Calculated properties

[r2SCAN-L] Al₅RuTi (space group P4/mmm), Nb replacing Ti, sublattice concentration 1/4 (remark: doubtful: it includes the strain energy of another functional's geometry): energy of substitution = 0.26 eV
[vdW-DF] beta-AuTi₃, Pt replacing Ti, sublattice concentration 1/24 (remark: doubtful: it includes the strain energy of another functional's geometry): energy of substitution = -1.15 eV
[PET-OMat-S (machine-learned potential)] NiMo₂Ti₃ (space group P4/mmm), Ta replacing Mo, sublattice concentration 1/8: energy of substitution = 0.39 eV
[HSE06 hybrid DFT] La₃Ba₅S₈ (space group R3̄m), Sr replacing Ba (site 2 of 3), sublattice concentration 1/10 (remark: doubtful: it includes the strain energy of another functional's geometry): energy of substitution = -0.15 eV